Cu3TaTi4 [P4/mmm] was studied in MACE-MPA-0 (machine-learned potential), where its elastic stiffness constant C44 equals 54.95 GPa, its Poisson's ratio (Hill) equals 0.398, its longitudinal wave speed c_L in a polycrystal equals 4.576 km/s, its polycrystalline transverse sound velocity equals 1.886 km/s and its elastic-constant Debye temperature T_D equals 255.9 K.
Within MACE-MPA-0 (machine-learned potential), C2N3Nb6O [Cm] (remark: doubtful: it relaxed to a cell whose proportions differ from the given one's by over 8%) is found to have a bulk modulus of 256 GPa.
Within PBEsol, AsSc2Se [Pmmn] is found to have an electronic density of states near the Fermi level (within about 0.2 eV) of 0.360 states/eV per atom, a shear modulus (VRH average) of 56.54 GPa, a Young's modulus (Voigt–Reuss–Hill average) of 140.2 GPa, a Poisson's ratio (Hill) of 0.240, a longitudinal wave speed c_L in a polycrystal of 5.692 km/s and a polycrystalline transverse sound velocity of 3.329 km/s.
Within OFR2, RhV [Pm-3m] is found to have an electronic density of states near the Fermi level (within about 0.2 eV) of 1.272 states/eV per atom, an average v_F of 3.225 10⁵ m/s, a spin polarisation near the Fermi level of 66.10 % and a max. atomic spin moment m_s of 1.408 μ_B.
Within PBEsol, GeInTe2 [R-3m] is found to have a ΔE_f of -0.18 eV per atom.
Within LDA, CrMn2Ni [Fm-3m] (+3.6% (001) biaxial strain) (remark: doubtful) is found to have a computed energy gap of 0.00 eV.
Co2FeRuSc2Zr2 [I4mm] (+2.4% (001) biaxial strain) was studied in r2SCAN, where its computed energy gap equals 0.00 eV.
Within PET-OMAD-S (machine-learned potential), RbTlSn2Cl6 [R3] is found to have a lowest Γ-point phonon frequency excluding acoustic modes (imaginary reported as negative) of 37.83 1/cm.
Within PBEsol, Ga2Na2O2SSe [Pm] (-2% (001) biaxial strain) is found to have a static dielectric constant κ of 7.3.
Co2GeZn2 [P-3m1] was studied in rMS-RPBEl, where its cell volume per atom equals 13.4 Å³ per atom.
Within vdW-DF-cx, Cd3Hg3S2Se4 [P-3m1] (at the lattice parameters of Cd3Sn3S2Se4) is found to have an electronic density of states near the Fermi level (within about 0.4 eV) of 0.389 states/eV per atom.
AuCuGe2La [I-4m2] was studied in PET-OMat-S (machine-learned potential), where its ΔE_f equals -0.59 eV per atom.
CsF6NaSe [P312] (+1% (0001) biaxial strain) was studied in PET-MAD-S 1.6 (machine-learned potential), where its cell volume per atom equals 20.4 Å³ per atom.
Bi2GaInS2 [Cm] ([001]–[010] shear strain: +3.38%) was studied in HSE06+D3(BJ), where its computed direct band gap equals 0.738 eV, its elastic strain energy equals 2.045 meV atom⁻¹ and its tangential stress equals 0.733 GPa.
Within CAM-B3LYP, Ge2Hf2NiPt [R3m] is found to have a bulk modulus of 164 GPa.
AlAs3In3P [Pmm2] (P = 2 GPa) was studied in LDA, where its cell volume per atom equals 24.5 Å³ per atom.